DFT results

AgIrSi2Zn4 in P-6m2, #187, same cell size and shape as IrRhZn4Si2 by HSE06 → DOS near EF (about ±0.2 eV) 0.180 states/eV per atom